Calculated properties

Calculations on the reaction Mo((CH3)3CN)2(N(CH3)2)2* → Mo((CH3)3CN)2(N(CH3)2)* + N(CH3)2* on Mo(110) precovered with 4.6 H per nm² (simulation cell of 1.75 nm² in the surface plane) with harmonic transition-state theory on rev-vdW-DF2 (remark: this method missed its lab check on clean surfaces' barriers; may be too fast, as any rise to the separated fragments isn't counted) yield a log10(kf/s⁻¹) at 200 °C of 5.9, a log10(kf/s⁻¹) at 300 °C of 7.2, a log10(kf/s⁻¹) at 400 °C of 8.1 and a common logarithm of the reaction probability per surface collision from the gas phase at 300 °C, layer blocking not included of 0.0.
With GGA-PBEsol, we obtain for AlB2-type CaGa2 (structure optimized with r2SCAN) (remark: the lattice has imaginary phonons at 295 K in one or more functionals) a specific Sharvin conductance, (0001) plane of 0.491 ×10¹⁵ S/m², a specific Sharvin conductance, (10-10) plane of 0.465 ×10¹⁵ S/m², a specific Sharvin conductance, (11-20) plane of 0.467 ×10¹⁵ S/m² and a specific Sharvin conductance, (10-11) plane of 0.480 ×10¹⁵ S/m².
Calculations on an O atom (bonded to 1 In, 1 Ga and 1 Zn; 3.04 Å from the defect) at an O vacancy (charge 0; the missing O was bonded to 2 Ga and 1 Zn; nearest metals Ga at 1.4 Å, Zn at 1.4 Å, Ga at 2.1 Å, Zn at 3.5 Å and Zn at 3.6 Å) in amorphous InGaZnO4 (cooled at 3 K/ps) with LAK on r2SCAN geometries (remark: such values missed their lab check; a learned potential made the glass) yield a C_Q(¹⁷O) of 3.05 MHz.
With RPBE//r2SCAN+rVV10, we obtain for the reaction Al(OCH3)* + F* + Si(CH3)3(OCH3)(g) → Al(OCH3)2* + SiF(CH3)3(g) at a top Al atom (originally bonded to 3 F and 3 O) on fluorinated α-Al2O3(0001) with 10.2×10¹⁴ F/cm² (1.37 nm² supercell with the surface rebuilt) (remark: not checked against measurements; the starting site has a lower form; the surface has many rebuilt forms, and lower ones may exist) an energy change on ligand uptake of -0.44 eV.
Calculations on Ir/Ru(0001) (single adatom, 1.5% biaxial compression) with transition-state theory on PBEsol with r2SCAN+rVV10's prefactor (remark: not checked against measurements) yield a single-path hopping rate in the most favorable direction at 25 °C of 30000 s⁻¹, a single-path hopping rate in the most favorable direction at 100 °C of 1.2e+06 s⁻¹, a single-path hopping rate in the most favorable direction at 250 °C of 7.8e+07 s⁻¹ and a single-path hopping rate in the most favorable direction at 400 °C of 7.9e+08 s⁻¹.
Calculations on a Ga atom (neighbours O at 1.83, 1.86, 1.87 and 1.88 Å; nearest metal In at 2.96 Å) in amorphous indium gallium zinc oxide with an atomic ratio of In:Ga:Zn = 1:1:4 (quenched, defect-free, sample ID 4) with r2SCAN ΔSCF (remark: not checked against measurements; a learned potential made the glass) yield a Ga 2p binding energy relative to the average for gallium in the defect-free film of -0.23 eV.
With spin-polarized r2SCAN+rVV10 on geometries relaxed without spin, we obtain for a shorted capacitor of tetragonal (P4mm) PbZr0.5Ti0.5O3 (001) between SrO-ended SrNbO3(001) electrodes (17 cation planes thick, ending in (Zr,Ti)O2, ordered alloy, cubic perovskite SrNbO3 strained to fit the film, abrupt single-domain model) (remark: the same calculation in HSE06 missed its lab check; sensitive to the k-mesh; carriers spilled into the film in r2SCAN+rVV10, so barriers and fields reflect a pinned band edge, not the interface) a φBn at the interface where P points from the electrode into the film of 0.39 eV, an electron Schottky barrier height with polarization pointing toward the interface of -0.37 eV, a hole Schottky barrier height with polarization pointing away from the interface of 2.43 eV and a p-type SBH (polarization into the interface) of 3.18 eV.
With r2SCAN on r2SCAN+rVV10 geometries, we obtain for a C atom (in C3H9Si; bonded to 3 H and Si; one of 3 alike) of the adsorbed product of the step SiMe3Cl → SiMe3* + Cl* on clean (100)-oriented TiN surface (at a coverage of 0.86/nm²) (remark: the product may have lower forms) an atoms-in-molecules (AIM) charge on C in the ground state of -0.76 e, a Q_Bader of C (final state, incl. core-hole charge) of -1.45 e, an extra electrons in the adsorbate's Bader volumes with the core hole relative to the ground state (overestimate of charge transfer) of 0.44 and a CLS_max − CLS_min for C 1s over like atoms (initial state) of 0.11 eV.
Calculations on CH3CHNCH3/RuSi(110) (CsCl-type, Ru/Si-terminated) with detailed balance with unit sticking on optB88-vdW//rev-vdW-DF2 (remark: the same calculation in rev-vdW-DF2 missed its lab check on binding energies) yield a log10 of the rate constant for desorption in s⁻¹ at 200 °C of 5.7, a log10 of the rate constant for desorption in s⁻¹ at 300 °C of 7.5 and a log10 of the rate constant for desorption in s⁻¹ at 400 °C of 8.8.
With ωB97X-D3(BJ), we obtain for the reactant complex of the gas-phase protolysis WH2Cp2 + CH3OH → WH(CH3O)Cp2 + H2 (2S+1 = 1) an entropy difference ΔS vs. free reactants (298 K, 1 bar) of -129.5 J/(mol K) and a q_Hirshfeld (first reactant fragment) of 0.08 e.
Calculations on Gd on C's site in 3C-SiC (F-43m) (charge +3, Gd relaxed off the site, no free-carrier scattering, 1e20 defects/cm³, 300 K, relaxation-time approximation) with PBEsol (partly with r2SCAN force constants) + T-matrix and Boltzmann transport (remark: the same calculation in r2SCAN missed its lab check on dopants that give free carriers; the defect's scattering is probably a little low; may not be converged in the phonon mesh; from a small supercell, whose images affect the defect strongly) yield a phonon frequency at 50% cumulative lattice thermal conductivity of 3.2 THz and a phonon mean-free-path threshold below which 50% of heat conduction occurs of 130 nm.
Calculations on the gas-phase dissociation ZnMe(SiCl3)⁺ → Zn(SiCl3) + CH3⁺ with ωB97M-V//ωB97X-D3(BJ) (remark: not checked against measurements) yield an energy of dissociation at 0 K of 3.82 eV.
Calculations on an O atom (neighbours Zn at 1.98 Å (which has 4 O), Zn at 1.99 Å (4 O), In at 2.10 Å (5 O), In at 2.38 Å (6 O); 2.43 Å from the defect) at an O vacancy (charge +1; the missing O was bonded to 1 In and 2 Zn; nearest metals Zn at 1.7 Å, Zn at 2.2 Å, In at 2.2 Å, Zn at 2.8 Å and In at 3.2 Å) in amorphous indium gallium zinc oxide with an atomic ratio of In:Ga:Zn = 1:1:2 with HSE06 on r2SCAN geometries (remark: not checked against measurements; a learned potential made the glass; it may ionize in a larger cell; this form is never the stable one in HSE06) yield a ¹⁷O isotropic hfcc of -43.7 MHz, a principal ¹⁷O hyperfine coupling constant of smallest magnitude of -35.8 MHz, an intermediate-magnitude principal component of the oxygen-17 hyperfine interaction of -36.3 MHz and a largest-magnitude principal value of the ¹⁷O hyperfine tensor of -58.8 MHz.
With PBEsol + Landauer transport, we obtain for the C11b WSi2(110) / 4 atomic planes of rock-salt TiN(001) / C11b WSi2(110) junction (layers given from bottom to top, coincidence supercell of 6:12:6 surface cells, strain ≤ 2.3%, close-packed directions rotated by 3° then 3° from one crystal to the next) (remark: the same calculation in r2SCAN missed its lab check on sharp joins of pure metals; an idealized interface; sensitive to the cell, as the crystal has few channels) an area-specific resistance of 9.77 fΩ m², a mean probability of electron backscattering at the interface of 56.9 % and a G/A (Landauer) of 0.05829 ×10¹⁵ S/m².
Calculations on a single W adatom on W(110) with Mn in a quarter of its top layer with GGA-PBEsol (remark: the added element's arrangement is assumed) yield a d_min(adatom–Mn) at the lowest-energy adsorption site of 2.22 Å, a vertical adatom height in the most favourable adsorption site, referenced to the clean surface's outermost atom of 1.57 Å, a Bader charge in the ground-state adsorption site of -0.13 e and an adatom spin moment magnitude (Hirshfeld) at the preferred adsorption site of 0.02 Bohr magnetons.
With RPBE, we obtain for Co at the coincidence interface of Mo(001) with TiN(001) (one solute atom per 0.79 nm², matched at 8:9 surface cells, rotated by 45°, TiN strained by -0.7% and -0.7%) (remark: not checked against measurements; an idealized interface, with no sites tried inside the TiN) a solute segregation energy to the lowest-energy site from a substitutional site in bulk Mo (negative if bound) of -2.26 eV.